crystal, symmetry, system, method, remark, calculated energy gap [eV], lab value
lead(IV) oxide (PbO2), Pnnm, -, r2SCAN meta-GGA, doubtful: the gap is so narrow that the bands may be crossed or inverted, 0.08, "PbO2 (β, P42/mnm): optical gap = 1.7 eV"
Co2NiCu2, I4mm, "(110) surface, 3.5 Å film", PBEsol+DMFT, -, 0.00, -